| Crystal | Case | Theory | Result |
|---|---|---|---|
| reactant complex of the gas-phase oxidative addition Cu(hfac) + N2H4 → Cu(hfac)(NH2)2 | singlet; hfac: hexafluoroacetylacetonate | ωB97X-D3(BJ) | N-N distance (bond that the reaction breaks) 1.44 Å; N-N Mayer bond order (bond that the reaction breaks) 1.06; Cu-N distance (shorter bond that the reaction forms) 1.97 Å; Cu-N Mayer bond order (shorter bond that the reaction forms) 0.55; Cu-N distance (longer bond that the reaction forms) 2.81 Å; Cu-N Mayer bond order (longer bond that the reaction forms) 0.00 |
| reactant complex of the gas-phase oxidative addition Rh(Me-amd)(CO)2 + N2H4 → Rh(Me-amd)(NH2)2(CO)2 | singlet; Me-amd: N,N'-dimethylacetamidinate | ωB97X-D3(BJ) | N-N distance (bond that the reaction breaks) 1.44 Å; N-N Mayer bond order (bond that the reaction breaks) 1.08; Rh-N distance (shorter bond that the reaction forms) 2.12 Å; Rh-N Mayer bond order (shorter bond that the reaction forms) 0.45; Rh-N distance (longer bond that the reaction forms) 3.01 Å; Rh-N Mayer bond order (longer bond that the reaction forms) 0.03 |